compound & space group & theory & net spin moment [μB/atom] \\
\hline
BaNi2Al9 & P6/mmm & r2SCAN & 0.00 \\
YCo2Si2 & I4/mmm & PBE & 0.00 \\